Computed values

Within r2SCAN+rVV10, the (011) surface of triclinic C1 F6 O2 Te1 (P-1) is found to have a specific surface energy of 0.1 J/m².